Simulation summary

- Zr4NiSi4 (space group C2/m): r²SCAN imaginary part of the interband dielectric function at 3 eV 14, imaginary part of the interband dielectric function at 5 eV 12
- Ag₂Ga₁₀Sn (space group Fmmm): r²SCAN mean Ag Bader volume 18.6 Å3, mean Ga Bader volume 18.4 Å3, mean Sn Bader volume 27.5 Å3
- AgIn₂S₄ (space group Fd3̄m): r²SCAN EFG asymmetry parameter η at the S site 0.00, magnitude of the S quadrupole coupling constant 2.60 MHz, highest pure quadrupole resonance frequency of sulfur 1.30 MHz
- Eu₆TaO₁₂ (space group R3̄): r²SCAN DOS(E_F) (with SOC) 0.52 per eV per atom
- Ti2Al6Si (space group C2/m): r²SCAN bulk modulus 110 GPa
- YNi₂Tl (space group Pmma): r²SCAN average QTAIM charge of Y 1.62 e, average QTAIM charge of Ni -0.47 e, average QTAIM charge of Tl -0.69 e
- Rb₄PdO₂ (space group R3̄m): HSE calculated lowest direct bandgap 2.38 eV, calculated band gap with SOC 2.25 eV
- PbCd2O4 (space group Pbam): r²SCAN splitting of the top two valence bands 0.00 eV
- Sr₆In₃Al (space group P2₁/m): r²SCAN ρλ along the worst axis 242 ×10⁻¹⁶ Ω m²
- La2Au3Al4Ge (space group P-4m2): r²SCAN magnitude of the Ge quadrupole coupling constant 59.4 MHz, highest pure quadrupole resonance frequency of germanium 9.90 MHz
- KY(CN₂)₂ (space group Pbcn): r²SCAN average QTAIM charge of K 0.85 e, average QTAIM charge of Y 2.24 e, average QTAIM charge of C 1.75 e, average QTAIM charge of N -1.65 e
- Pd3Au2Sn8 (space group Cmmm): r²SCAN imaginary part of the interband dielectric function at 0.5 eV 147, imaginary part of the interband dielectric function at 0.75 eV 79, imaginary part of the interband dielectric function at 1 eV 57, imaginary part of the interband dielectric function at 1.25 eV 38, imaginary part of the interband dielectric function at 1.5 eV 24, imaginary part of the interband dielectric function at 2 eV 14
- C11H8Cl2N2OS (space group P-1): r2SCAN+rVV10 electron effective mass along a direction 10° from [11̄0] 3.8 m_0, electron mass 5° off the c-axis 11 m_0, electron effective mass along a direction 13° from [110] 19 m_0
- K₄LaTb₃Se₈ (space group R3̄m): HSE (remark: 4f levels left out) calculated band gap 2.74 eV
- PuMn₂Si₂ (space group I4/mmm): r²SCAN nearest-neighbour Si–Si distance 2.37 Å, minimum Mn–Si interatomic distance 2.47 Å, minimum Pu–Si interatomic distance 3.08 Å
- K2MgCoF6 (space group P4/mmm): r2SCAN+U E_form -3.14 eV/atom
- ScPdAg2 (space group Pmmn): r²SCAN elastic stiffness C44 35.4 GPa, elastic stiffness C55 41.5 GPa, elastic stiffness C66 22.4 GPa
- ZnMnO(PO₄) (space group C2/c): r2SCAN+U net magnetic moment μ 0.00 Bohr magnetons per atom
- Sc₆FeCo₅ (space group Immm): r²SCAN elastic stiffness C44 58.2 GPa, elastic stiffness C55 69.3 GPa, elastic stiffness C66 57.3 GPa
- LaZr4N6 (space group Cmcm): r²SCAN mean La Bader volume 17.7 Å3, mean Zr Bader volume 11.1 Å3, mean N Bader volume 13.9 Å3
- BaCuIn3 (space group I4mm): r²SCAN E_form -0.42 eV/atom
- ThMn₂Ge₂ (space group I4/mmm): r²SCAN mean atomic volume 18.9 Å³ per atom
- RbKIn2Pb2 (space group P4mm): r²SCAN wavelength of the reflectance dip 600 nm, R at the reflectance dip 40 %
- Ra₂Ti₆O₁₁N₂ (space group Cm): r²SCAN energy above the convex hull 14 meV per atom, energy of cohesion 6.48 eV/atom, ρ 5.69 g cm⁻³, E_form (SOC) -3.061 eV/atom